Crystal; Symmetry; System; Functional; DOS near E_F (about ±0.4 eV) [states/eV per atom]
Hf2Ta3V2C7; R3m, #160; P incorporated on the C sublattice (P_C) (site 3 of 7), 14.3% P doping; r2SCAN+rVV10; 0.432
Ti2ZnN; P63/mmc; F substituting for N, 1 in 8; r²SCAN; 0.508